- Fe$_2$Pt$_5$Ni$_3$ [No. 123], (101) surface, 10.6 Å thin film: PET-OMat-S (machine-learned potential) surface energy per unit area 2.09 J/m2